Relaxed structures from a DFT study of these cases:
- trichloro(cyclopentadienyl)hafnium adsorbed on a full inhibitor layer of butanethiol (bound by BuSH + OH* → C4H9S* + H2O; 3.3 per nm²) on amorphous HfO2 with 6.7 OH per nm²
- the reaction O-H* + HfCpCl3 → O-Hf(C5H5)Cl2* + HCl (HfCpCl3 = trichloro(cyclopentadienyl)hafnium) at a full inhibitor layer of butanethiol (bound by BuSH + OH* → C4H9S* + H2O; 3.3 per nm²) on amorphous HfO2 with 6.7 OH per nm²
- the reaction [C4H9S]* + HfCpCl3 → Cl* + [C4H9S]Hf(C5H5)Cl2 (HfCpCl3 = trichloro(cyclopentadienyl)hafnium) at a full inhibitor layer of butanethiol (bound by BuSH + OH* → C4H9S* + H2O; 3.3 per nm²) on amorphous HfO2 with 6.7 OH per nm²
- the reaction O-H* + HfCpCl3 → O-HfCl3* + CpH (HfCpCl3 = trichloro(cyclopentadienyl)hafnium) at a full inhibitor layer of butanethiol (bound by BuSH + OH* → C4H9S* + H2O; 3.3 per nm²) on amorphous HfO2 with 6.7 OH per nm²
- trichloro(cyclopentadienyl)hafnium adsorbed on a full inhibitor layer of butanethiol (bound by BuSH + OH* → C4H9S* + H2O; 3.3 per nm²), less one molecule per cell, on amorphous HfO2 with 6.7 OH per nm²
- the reaction O-H* + HfCpCl3 → O-Hf(C5H5)Cl2* + HCl (HfCpCl3 = trichloro(cyclopentadienyl)hafnium) at a full inhibitor layer of butanethiol (bound by BuSH + OH* → C4H9S* + H2O; 3.3 per nm²), less one molecule per cell, on amorphous HfO2 with 6.7 OH per nm²
- the reaction [C4H9S]* + HfCpCl3 → Cl* + [C4H9S]Hf(C5H5)Cl2 (HfCpCl3 = trichloro(cyclopentadienyl)hafnium) at a full inhibitor layer of butanethiol (bound by BuSH + OH* → C4H9S* + H2O; 3.3 per nm²), less one molecule per cell, on amorphous HfO2 with 6.7 OH per nm²
- the reaction O-H* + HfCpCl3 → O-HfCl3* + CpH (HfCpCl3 = trichloro(cyclopentadienyl)hafnium) at a full inhibitor layer of butanethiol (bound by BuSH + OH* → C4H9S* + H2O; 3.3 per nm²), less one molecule per cell, on amorphous HfO2 with 6.7 OH per nm²

They can include metastable forms and reference structures, such as a clean host or a free molecule. Learned potentials proposed many of the starting structures, and made any amorphous part.

A slab (C21Cl3H51Hf29O59S4), relaxed in r2SCAN+rVV10 with the first 49 atoms held:
167
Lattice="11.0452 0 0 -0.3012 10.8186 0 0 0 32.5" pbc="T T F"
H 3.936 6.808 6
O 4.147 7.473 6.655
H 0.503 1.544 7.021
H 2.618 3.776 7.005
O 1.034 0.885 7.479
O 1.971 3.436 7.627
H 6.892 8.544 7.691
O 1.544 9.102 7.869
O 9.528 8.735 8.066
Hf 3.057 7.979 8.209
H 4.377 10.627 8.22
O 2.018 6.307 8.3
O 4.565 9.685 8.312
O 6.901 8.257 8.61
Hf -0.088 9.996 8.559
O 10.165 4.413 8.75
Hf 2.333 1.742 8.914
O 4.261 1.958 8.916
Hf 1.026 4.792 8.981
H 6.879 6.044 8.958
O 9.872 0.572 9.287
O 6.962 5.309 9.578
O 7.571 2.533 9.751
Hf 8.725 8.243 9.782
O 1.72 0.124 9.932
Hf 5.617 9.168 10.042
O 1.548 3.061 10.13
Hf 8.717 4.309 10.109
O 3.958 7.954 10.117
Hf 5.618 2.347 10.356
O 9.403 6.454 10.389
O 10.53 9.066 10.431
O 5.564 0.263 10.567
Hf 8.797 1.012 10.78
O 7.66 9.826 10.836
O 0.983 5.385 10.872
O 5.046 4.194 10.951
O 6.887 7.56 10.973
O 9.74 2.813 11.216
Hf 6.206 5.764 11.69
O 1.466 8.172 11.661
Hf 0.733 10.249 11.7
Hf -0.152 6.857 11.828
Hf 0.517 3.438 11.92
O 7.726 4.499 11.956
O 4.279 2.079 12.061
O 6.846 1.814 12.203
Hf 3.387 7.977 12.179
O 5.192 9.052 12.168
O 9.975 0.189 12.258
O 1.01 1.498 12.36
O 4.192 6.155 12.362
O 10.276 5.045 12.61
O 2.809 10.187 12.591
Hf 5.133 0.314 12.684
Hf 7.379 8.703 12.741
Hf 4.044 3.97 12.807
O 9.403 8.124 12.809
O 2.05 4.11 13.144
O 6.822 6.861 13.399
O 6.674 10.441 13.527
Hf 7.405 3.166 13.585
O 5.797 4.366 13.617
O 0.439 9.912 13.725
O 0.397 6.853 13.917
Hf 10.777 1.071 13.995
O -0.043 3.153 14.209
O 8.842 1.771 14.303
O 3.024 8.081 14.273
O 3.808 2.772 14.538
Hf 10.267 5.132 14.595
O 4.429 0.144 14.652
O 8.271 4.719 14.845
Hf 10.137 8.602 14.756
Hf 2.235 10.085 14.761
O 7.877 8.691 14.93
O 6.468 1.865 14.997
H 4.83 7.099 14.994
O 1.566 1.225 15.079
Hf 1.919 3.348 15.064
Hf 7.882 0.206 15.163
O 3.296 5.261 15.21
Hf 7.488 6.624 15.285
Hf 1.875 6.828 15.42
O 9.582 10.517 15.351
O 9.511 6.824 15.605
O 5.391 6.78 15.723
O 0.825 5.011 15.816
O 0.937 8.614 15.835
Hf 4.676 1.713 15.969
H 6.508 3.573 16.617
O 5.56 3.526 16.783
Hf 4.426 5.263 16.844
O 3.088 3.205 16.896
O 2.959 6.759 17.243
S 2.988 10.615 17.262
S 6.706 0.463 17.409
H 1.249 1.054 17.599
H 2.562 3.141 17.715
S 6.932 6.093 17.743
H 0.718 10.127 17.692
H 7.945 3.891 17.849
H 2.995 7.443 17.939
H 5.909 8.956 17.86
C 1.651 0.134 18.027
H 9.081 5.178 18.253
C 8.061 4.818 18.419
C 6.164 9.815 18.483
H 8.179 9.105 18.756
Cl 0.113 7.031 18.909
Cl 0.987 3.748 19.08
H 5.284 10.05 19.083
H 3.644 2.479 19.158
H 5.361 2.845 19.274
C 7.371 9.533 19.361
C 1.683 0.185 19.543
S 4.125 4.845 19.525
H 10.733 0.99 19.726
C 4.385 3.039 19.727
H 8.154 2.438 19.773
H 10.521 10.054 19.823
H 7.756 10.473 19.775
H 2.197 1.091 19.88
C 7.807 4.552 19.896
H 1.944 10.148 19.926
Cl 3.242 7.822 20.012
C 0.276 0.16 20.133
H 6.731 4.467 20.075
H 6.554 7.679 20.088
H 9.586 3.363 20.165
Hf 1.781 5.832 20.152
C 8.512 3.286 20.371
H 8.136 5.421 20.476
C 7.018 8.58 20.5
H 4.367 0.487 20.608
H 8.996 7.726 20.705
H 5.963 1.138 20.927
H 6.258 9.05 21.134
C 4.374 2.566 21.169
C 4.925 1.146 21.281
C 8.237 8.204 21.331
H 3.35 2.593 21.558
H 10.136 5.309 21.571
C 0.31 0.242 21.653
C 8.279 3.005 21.849
H 4.969 3.244 21.791
H 8.695 9.088 21.784
C 0.097 5.484 21.918
H 0.797 1.164 21.985
H 0.962 3.439 21.987
H 10.355 0.22 22.088
H 7.214 2.891 22.065
C 1.089 4.499 22.132
H 7.976 7.514 22.138
H 0.183 7.705 22.059
H 0.579 10.227 22.074
H 8.783 2.09 22.166
C 0.676 6.751 22.176
H 8.65 3.821 22.476
C 2.284 5.157 22.508
C 2.023 6.547 22.544
C 4.851 0.609 22.703
H 3.231 4.688 22.724
H 2.742 7.317 22.766
H 4.973 10.424 22.773
H 3.815 0.56 23.046
H 5.4 1.252 23.397

A slab (C21Cl3H51Hf29O59S4), relaxed in r2SCAN+rVV10 with the first 49 atoms held:
167
Lattice="11.0452 0 0 -0.3012 10.8186 0 0 0 32.5" pbc="T T F"
H 3.936 6.808 6
O 4.147 7.473 6.655
H 0.503 1.544 7.021
H 2.618 3.776 7.005
O 1.034 0.885 7.479
O 1.971 3.436 7.627
H 6.892 8.544 7.691
O 1.544 9.102 7.869
O 9.528 8.735 8.066
Hf 3.057 7.979 8.209
H 4.377 10.627 8.22
O 2.018 6.307 8.3
O 4.565 9.685 8.312
O 6.901 8.257 8.61
Hf -0.088 9.996 8.559
O 10.165 4.413 8.75
Hf 2.333 1.742 8.914
O 4.261 1.958 8.916
Hf 1.026 4.792 8.981
H 6.879 6.044 8.958
O 9.872 0.572 9.287
O 6.962 5.309 9.578
O 7.571 2.533 9.751
Hf 8.725 8.243 9.782
O 1.72 0.124 9.932
Hf 5.617 9.168 10.042
O 1.548 3.061 10.13
Hf 8.717 4.309 10.109
O 3.958 7.954 10.117
Hf 5.618 2.347 10.356
O 9.403 6.454 10.389
O 10.53 9.066 10.431
O 5.564 0.263 10.567
Hf 8.797 1.012 10.78
O 7.66 9.826 10.836
O 0.983 5.385 10.872
O 5.046 4.194 10.951
O 6.887 7.56 10.973
O 9.74 2.813 11.216
Hf 6.206 5.764 11.69
O 1.466 8.172 11.661
Hf 0.733 10.249 11.7
Hf -0.152 6.857 11.828
Hf 0.517 3.438 11.92
O 7.726 4.499 11.956
O 4.279 2.079 12.061
O 6.846 1.814 12.203
Hf 3.387 7.977 12.179
O 5.192 9.052 12.168
O 9.975 0.189 12.258
O 1.009 1.499 12.36
O 4.193 6.155 12.361
O 10.275 5.045 12.609
O 2.808 10.188 12.591
Hf 5.134 0.313 12.684
Hf 7.379 8.702 12.741
Hf 4.044 3.969 12.806
O 9.403 8.124 12.81
O 2.049 4.11 13.144
O 6.821 6.86 13.399
O 6.675 10.439 13.526
Hf 7.406 3.165 13.584
O 5.797 4.363 13.618
O 0.439 9.912 13.725
O 0.398 6.852 13.916
Hf 10.777 1.072 13.996
O -0.044 3.153 14.209
O 8.843 1.772 14.305
O 3.024 8.082 14.273
O 3.808 2.771 14.539
Hf 10.267 5.133 14.594
O 4.428 0.142 14.652
O 8.272 4.72 14.844
Hf 10.137 8.602 14.756
Hf 2.235 10.085 14.76
O 7.877 8.69 14.931
O 6.467 1.863 14.995
H 4.834 7.095 14.99
O 1.564 1.226 15.08
Hf 1.918 3.349 15.063
Hf 7.882 0.205 15.163
O 3.296 5.26 15.207
Hf 7.488 6.623 15.287
Hf 1.875 6.828 15.42
O 9.582 10.516 15.351
O 9.512 6.824 15.605
O 5.39 6.777 15.723
O 0.825 5.011 15.816
O 0.936 8.613 15.836
Hf 4.677 1.712 15.968
H 6.51 3.572 16.619
O 5.562 3.525 16.78
Hf 4.423 5.258 16.841
O 3.09 3.209 16.897
O 2.953 6.751 17.246
S 2.984 10.62 17.262
S 6.708 0.458 17.409
H 1.268 1.096 17.616
H 2.565 3.147 17.717
S 6.938 6.09 17.743
H 0.697 10.171 17.67
H 5.955 8.939 17.843
H 7.951 3.887 17.853
H 2.99 7.431 17.947
C 1.647 0.157 18.024
H 9.093 5.176 18.237
C 8.075 4.819 18.415
C 6.169 9.803 18.475
H 8.198 9.159 18.804
Cl 0.1 7.021 18.955
H 5.265 10.015 19.048
Cl 0.985 3.746 19.077
H 3.65 2.468 19.159
H 5.368 2.84 19.25
C 7.356 9.551 19.389
C 1.679 0.174 19.54
S 4.131 4.836 19.524
C 4.398 3.03 19.719
H 10.758 1.038 19.763
H 8.151 2.444 19.761
H 10.487 10.098 19.804
H 7.694 10.499 19.825
H 2.221 1.057 19.896
C 7.837 4.562 19.897
H 1.918 10.114 19.902
Cl 3.242 7.812 20.016
C 0.276 0.176 20.139
H 6.761 4.498 20.092
H 6.603 7.652 20.067
H 9.597 3.346 20.157
Hf 1.79 5.816 20.165
C 8.523 3.282 20.364
H 8.193 5.427 20.47
C 7.003 8.571 20.505
H 4.377 0.472 20.606
H 9.016 7.825 20.786
H 5.985 1.114 20.881
H 6.194 8.998 21.109
C 4.41 2.553 21.16
C 4.956 1.13 21.263
C 8.204 8.249 21.385
H 3.393 2.584 21.568
H 10.175 5.232 21.604
C 0.326 0.208 21.66
C 8.288 2.991 21.841
H 5.02 3.228 21.773
C 0.135 5.425 21.943
H 8.588 9.15 21.871
H 0.854 1.099 22.016
H 1.039 3.396 21.989
H 0.563 10.158 22.049
H 10.375 0.212 22.106
H 7.223 2.876 22.053
C 1.147 4.457 22.141
H 0.178 7.644 22.102
H 8.79 2.072 22.15
C 0.692 6.7 22.205
H 7.947 7.532 22.168
H 8.659 3.8 22.476
C 2.334 5.134 22.511
C 2.046 6.519 22.558
C 4.919 0.599 22.688
H 3.291 4.683 22.714
H 5.015 10.402 22.747
H 2.752 7.302 22.78
H 3.894 0.578 23.068
H 5.51 1.228 23.359

A slab (C16H46Hf28O59S4), relaxed in r2SCAN+rVV10 with the first 49 atoms held:
153
Lattice="11.0452 0 0 -0.3012 10.8186 0 0 0 30" pbc="T T F"
H 3.936 6.808 6
O 4.147 7.473 6.655
H 0.503 1.544 7.021
H 2.618 3.776 7.005
O 1.034 0.885 7.479
O 1.971 3.436 7.627
H 6.892 8.544 7.691
O 1.544 9.102 7.87
O 9.528 8.735 8.066
Hf 3.057 7.979 8.209
H 4.377 10.627 8.22
O 2.018 6.307 8.3
O 4.565 9.685 8.312
O 6.901 8.257 8.61
Hf -0.088 9.996 8.559
O 10.165 4.413 8.75
Hf 2.333 1.742 8.914
O 4.261 1.958 8.916
Hf 1.026 4.792 8.981
H 6.879 6.044 8.958
O 9.872 0.572 9.287
O 6.962 5.309 9.578
O 7.571 2.533 9.751
Hf 8.725 8.243 9.782
O 1.72 0.124 9.932
Hf 5.617 9.168 10.042
O 1.548 3.061 10.13
Hf 8.717 4.309 10.109
O 3.958 7.954 10.117
Hf 5.618 2.347 10.356
O 9.403 6.454 10.389
O 10.53 9.066 10.431
O 5.564 0.263 10.567
Hf 8.797 1.012 10.78
O 7.66 9.826 10.836
O 0.983 5.385 10.872
O 5.046 4.194 10.951
O 6.887 7.56 10.973
O 9.74 2.813 11.216
Hf 6.206 5.764 11.69
O 1.466 8.172 11.661
Hf 0.733 10.249 11.7
Hf -0.152 6.857 11.828
Hf 0.517 3.438 11.92
O 7.726 4.499 11.956
O 4.279 2.079 12.061
O 6.846 1.814 12.203
Hf 3.387 7.977 12.179
O 5.192 9.052 12.168
O 9.982 0.171 12.237
O 1.014 1.494 12.366
O 4.146 6.146 12.378
O 10.295 5.036 12.61
O 2.821 10.184 12.599
Hf 5.151 0.324 12.687
Hf 4.009 3.958 12.76
O 9.379 8.112 12.789
Hf 7.352 8.689 12.769
O 2.034 4.114 13.19
O 6.787 6.862 13.419
Hf 7.377 3.208 13.598
O 5.766 4.399 13.553
O 6.629 10.426 13.609
O 0.432 9.88 13.72
O 0.397 6.882 13.892
Hf 10.729 1.038 13.962
O 8.814 1.771 14.244
O -0.068 3.109 14.234
O 3.017 8.092 14.286
O 4.372 0.378 14.613
O 3.802 3.01 14.624
Hf 10.356 5.121 14.582
O 8.341 4.733 14.742
Hf 10.098 8.597 14.732
Hf 2.275 10.153 14.724
O 7.913 8.636 14.925
O 1.526 1.128 15.055
O 6.475 2.013 15.072
Hf 1.874 3.171 15.125
Hf 7.858 0.296 15.191
Hf 7.556 6.579 15.3
H 4.935 6.866 15.265
O 9.536 10.528 15.332
Hf 1.832 6.992 15.474
O 9.602 6.793 15.623
O 1.054 5.009 15.682
O 5.574 6.571 15.927
O 0.866 8.64 15.909
Hf 4.679 1.882 16.091
O 3.097 6.372 16.837
H 10.723 1.893 16.864
O 2.824 2.717 16.921
H 8.807 3.493 16.945
H 6.299 3.81 16.901
O 5.34 3.732 16.996
H 10.316 4.375 17.219
S 3.219 10.431 17.154
S 6.785 0.675 17.447
H 1.279 0.341 17.623
C 9.638 3.621 17.645
C 10.396 2.317 17.819
H 2.889 3.248 17.773
Hf 4.662 5.762 17.767
S 7.381 6.088 17.819
H 6.189 9.153 18.013
C 1.713 10.579 18.181
H 9.768 1.559 18.293
H 1.327 9.561 18.271
H 0.242 2.462 18.436
H 9.614 6.234 18.587
C 6.389 10.062 18.582
H 8.489 9.648 18.771
C 8.759 5.642 18.926
C 9.121 4.168 18.969
O 4.785 7.287 18.977
H 4.1 7.959 19.023
H 5.513 10.243 19.208
H 4.661 2.189 19.251
H 8.266 3.572 19.307
H 2.451 1.444 19.442
C 7.648 9.928 19.419
C 2.255 0.372 19.549
S 3.439 4.268 19.456
H 5.754 3.513 19.595
H 9.905 4.054 19.729
H 8.207 0.08 19.862
H 0.14 0.464 19.936
C 4.785 3.085 19.871
H 8.474 6.002 19.915
H 2.846 10.748 20.011
H 7.108 7.959 20.081
C 1.049 0.152 20.461
C 7.475 8.889 20.523
H 9.556 8.291 20.636
H 0.636 9.897 20.649
H 5.76 0.814 20.974
H 6.686 9.226 21.205
C 4.792 2.698 21.338
C 8.764 8.656 21.296
H 6.863 2.109 21.39
C 5.886 1.677 21.638
H 1.236 1.98 21.611
H 3.815 2.286 21.611
C 1.157 0.903 21.78
H 9.125 9.581 21.754
H 4.931 3.593 21.953
H 8.627 7.922 22.093
H 2.041 0.588 22.34
H 0.285 0.725 22.413
C 5.88 1.209 23.086
H 6.67 0.48 23.276
H 4.926 0.74 23.339
H 6.026 2.047 23.77

A slab (C21Cl3H51Hf29O59S4), relaxed in r2SCAN+rVV10 with the first 49 atoms held:
167
Lattice="11.0452 0 0 -0.3012 10.8186 0 0 0 32.5" pbc="T T F"
H 3.936 6.808 6
O 4.147 7.473 6.655
H 0.503 1.544 7.021
H 2.618 3.776 7.005
O 1.034 0.885 7.479
O 1.971 3.436 7.627
H 6.892 8.544 7.691
O 1.544 9.102 7.869
O 9.528 8.735 8.066
Hf 3.057 7.979 8.209
H 4.377 10.627 8.22
O 2.018 6.307 8.3
O 4.565 9.685 8.312
O 6.901 8.257 8.61
Hf -0.088 9.996 8.559
O 10.165 4.413 8.75
Hf 2.333 1.742 8.914
O 4.261 1.958 8.916
Hf 1.026 4.792 8.981
H 6.879 6.044 8.958
O 9.872 0.572 9.287
O 6.962 5.309 9.578
O 7.571 2.533 9.751
Hf 8.725 8.243 9.782
O 1.72 0.124 9.932
Hf 5.617 9.168 10.042
O 1.548 3.061 10.13
Hf 8.717 4.309 10.109
O 3.958 7.954 10.117
Hf 5.618 2.347 10.356
O 9.403 6.454 10.389
O 10.53 9.066 10.431
O 5.564 0.263 10.567
Hf 8.797 1.012 10.78
O 7.66 9.826 10.836
O 0.983 5.385 10.872
O 5.046 4.194 10.951
O 6.887 7.56 10.973
O 9.74 2.813 11.216
Hf 6.206 5.764 11.69
O 1.466 8.172 11.661
Hf 0.733 10.249 11.7
Hf -0.152 6.857 11.828
Hf 0.517 3.438 11.92
O 7.726 4.499 11.956
O 4.279 2.079 12.061
O 6.846 1.814 12.203
Hf 3.387 7.977 12.179
O 5.192 9.052 12.168
O 9.988 0.17 12.235
O 1.019 1.496 12.359
O 4.152 6.146 12.371
O 10.277 5.04 12.604
O 2.819 10.185 12.59
Hf 5.149 0.321 12.679
Hf 4.012 3.958 12.766
O 9.384 8.116 12.79
Hf 7.356 8.69 12.763
O 2.036 4.143 13.199
O 6.793 6.858 13.427
Hf 7.38 3.198 13.6
O 5.765 4.398 13.57
O 6.634 10.427 13.582
O 0.439 9.88 13.722
O 0.404 6.869 13.891
Hf 10.735 1.043 13.959
O 8.817 1.765 14.235
O -0.069 3.116 14.193
O 3.017 8.106 14.287
O 4.379 0.346 14.603
O 3.785 2.973 14.605
Hf 10.322 5.121 14.575
Hf 10.11 8.602 14.733
Hf 2.271 10.142 14.728
O 8.313 4.715 14.811
O 7.913 8.668 14.923
O 1.531 1.144 15.046
O 6.474 1.993 15.058
Hf 1.864 3.184 15.113
Hf 7.873 0.264 15.175
Hf 7.525 6.612 15.313
O 9.559 10.528 15.331
Hf 1.841 6.953 15.455
H 4.926 7.347 15.512
O 9.567 6.806 15.588
O 0.979 4.996 15.71
O 0.883 8.613 15.913
Hf 4.672 1.835 16.063
O 5.613 6.962 16.075
H 6.289 3.775 16.605
O 3.204 6.204 16.648
H 9.39 2.347 16.936
O 2.836 2.749 16.911
O 5.367 3.72 16.885
H 0.101 2.516 16.954
S 3.18 10.49 17.168
S 6.765 0.583 17.393
H 7.978 3.671 17.397
H 1.444 0.83 17.564
C 10.279 2.231 17.56
H 10.145 4.951 17.684
Hf 4.767 5.687 17.694
H 10.384 1.169 17.781
H 2.898 3.195 17.786
S 7.391 5.969 17.841
H 6.056 9.078 17.931
C 1.972 0.062 18.12
H 1.066 9.974 18.098
C 8.15 4.361 18.225
H 8.485 9.244 18.237
H 1.086 5.559 18.373
C 9.625 4.477 18.527
H 2.441 7.874 18.52
C 6.457 9.929 18.483
C 10.216 3.1 18.809
H 0.74 8.181 18.839
C 7.848 9.65 19.036
H 7.628 3.982 19.103
H 4.717 1.802 19.186
H 0.174 3.203 19.235
C 1.278 6.167 19.245
O 4.532 6.83 19.247
C 1.617 7.618 19.193
H 5.754 10.156 19.284
H 9.764 5.141 19.382
H 8.316 10.587 19.36
C 2.25 0.516 19.544
H 2.603 1.551 19.533
H 6.021 2.937 19.513
H 9.606 2.608 19.574
S 3.849 4.01 19.555
C 5.029 2.627 19.837
H 9.648 7.65 19.803
H 0.185 0.971 19.947
H 7.145 7.827 19.915
H 2.756 10.737 19.983
C 7.777 8.669 20.201
C 1.006 0.428 20.422
C 1.258 5.76 20.531
H 0.379 10.204 20.479
C 1.882 7.964 20.617
C 9.138 8.15 20.633
H 1.039 4.767 20.897
H 6.941 1.188 21.024
H 2.18 8.937 20.97
H 9.782 8.959 20.987
H 7.274 9.154 21.042
H 5.555 0.104 21.066
Hf 4.485 6.197 21.112
C 5.049 2.189 21.29
Cl 6.699 5.4 21.296
C 1.63 6.882 21.391
H 9.039 7.426 21.443
C 5.98 1.003 21.524
H 4.037 1.941 21.623
C 1.244 0.978 21.821
H 1.544 2.029 21.788
H 5.372 3.028 21.907
H 2.041 0.429 22.329
Cl 4.801 8.243 22.268
H 0.347 0.904 22.439
H 1.66 6.849 22.469
Cl 3.535 4.904 22.914
C 6.209 0.746 23.007
H 6.558 10.703 23.167
H 5.265 0.542 23.515
H 6.664 1.616 23.485

A slab (C16Cl3H45Hf29O59S4), relaxed in r2SCAN+rVV10 with the first 49 atoms held:
156
Lattice="11.0452 0 0 -0.3012 10.8186 0 0 0 32.5" pbc="T T F"
H 3.936 6.808 6
O 4.147 7.473 6.655
H 0.503 1.544 7.021
H 2.618 3.776 7.005
O 1.034 0.885 7.479
O 1.971 3.436 7.627
H 6.892 8.544 7.691
O 1.544 9.102 7.869
O 9.528 8.735 8.066
Hf 3.057 7.979 8.209
H 4.377 10.627 8.22
O 2.018 6.307 8.3
O 4.565 9.685 8.312
O 6.901 8.257 8.61
Hf -0.088 9.996 8.559
O 10.165 4.413 8.75
Hf 2.333 1.742 8.914
O 4.261 1.958 8.916
Hf 1.026 4.792 8.981
H 6.879 6.044 8.958
O 9.872 0.572 9.287
O 6.962 5.309 9.578
O 7.571 2.533 9.751
Hf 8.725 8.243 9.782
O 1.72 0.124 9.932
Hf 5.617 9.168 10.042
O 1.548 3.061 10.13
Hf 8.717 4.309 10.109
O 3.958 7.954 10.117
Hf 5.618 2.347 10.356
O 9.403 6.454 10.389
O 10.53 9.066 10.431
O 5.564 0.263 10.567
Hf 8.797 1.012 10.78
O 7.66 9.826 10.836
O 0.983 5.385 10.872
O 5.046 4.194 10.951
O 6.887 7.56 10.973
O 9.74 2.813 11.216
Hf 6.206 5.764 11.69
O 1.466 8.172 11.661
Hf 0.733 10.249 11.7
Hf -0.152 6.857 11.828
Hf 0.517 3.438 11.92
O 7.726 4.499 11.956
O 4.279 2.079 12.061
O 6.846 1.814 12.203
Hf 3.387 7.977 12.179
O 5.192 9.052 12.168
O 9.969 0.172 12.247
O 1.01 1.489 12.356
O 4.155 6.145 12.371
O 10.275 5.039 12.593
O 2.816 10.183 12.588
Hf 5.149 0.322 12.679
Hf 4.009 3.959 12.769
O 9.387 8.117 12.793
Hf 7.361 8.696 12.761
O 2.034 4.135 13.204
O 6.812 6.857 13.42
Hf 7.37 3.196 13.606
O 5.763 4.4 13.574
O 6.634 10.429 13.596
O 0.425 9.882 13.72
O 0.414 6.86 13.883
Hf 10.725 1.044 13.964
O -0.072 3.113 14.179
O 8.807 1.767 14.269
O 3.003 8.093 14.277
O 4.371 0.34 14.604
O 3.782 2.982 14.617
Hf 10.323 5.115 14.561
Hf 10.106 8.615 14.736
Hf 2.259 10.131 14.727
O 8.319 4.714 14.797
O 7.916 8.669 14.924
O 1.523 1.143 15.05
O 6.453 1.976 15.052
Hf 1.857 3.182 15.126
Hf 7.857 0.268 15.199
Hf 7.549 6.609 15.299
O 9.548 10.534 15.346
Hf 1.819 6.947 15.443
H 4.953 7.355 15.429
O 9.58 6.806 15.575
O 0.965 4.989 15.705
O 0.874 8.615 15.899
O 5.629 6.971 16.006
Hf 4.652 1.812 16.059
O 3.23 6.106 16.531
H 10.614 2.88 16.684
O 2.845 2.73 16.92
H 6.343 3.639 16.889
O 5.38 3.698 16.922
S 3.215 10.38 17.113
H 8.341 3.763 17.201
S 6.735 0.668 17.442
Hf 4.804 5.695 17.552
H 0.877 10.624 17.637
H 0.313 1.65 17.715
H 9.606 1.833 17.664
C 10.553 2.38 17.661
H 10.299 5.238 17.709
H 2.91 3.214 17.769
S 7.447 5.92 17.84
C 8.378 4.365 18.114
H 5.786 9.293 18.215
C 1.764 10.411 18.236
H 8.277 9.289 18.366
C 9.815 4.666 18.509
H 1.67 9.386 18.603
C 6.319 10.129 18.669
C 10.627 3.403 18.789
H 7.867 3.812 18.907
O 4.717 7.116 18.921
H 2.211 1.587 19.04
H 0.62 3.701 18.963
H 5.589 2.918 19.21
C 7.688 9.726 19.185
C 2.207 0.555 19.397
H 9.82 5.315 19.387
S 3.67 4.324 19.543
H 5.689 10.515 19.474
H 8.238 10.614 19.522
H 10.282 2.937 19.718
Cl 1.393 6.74 19.835
H 3.167 0.381 19.89
H 0.117 0.523 19.917
H 9.497 7.782 19.964
H 6.98 7.87 19.996
C 5.235 3.495 20.066
H 5.967 4.277 20.286
C 7.58 8.721 20.328
C 1.084 0.363 20.411
Hf 3.691 6.866 20.487
H 0.787 10.141 20.75
H 6.864 1.494 20.801
C 8.947 8.239 20.791
H 4.365 1.787 21.038
H 9.554 9.065 21.17
H 7.035 9.18 21.16
H 1.273 2.342 21.287
C 5.07 2.59 21.273
Cl 3.599 9.082 21.343
C 1.225 1.297 21.605
H 8.859 7.497 21.586
C 6.422 1.999 21.67
H 7.104 2.817 21.928
H 4.649 3.154 22.109
H 2.141 1.078 22.157
H 0.388 1.191 22.297
Cl 4.976 6.012 22.285
H 5.661 0.187 22.587
C 6.316 1.024 22.834
H 7.293 0.617 23.102
H 5.907 1.518 23.718
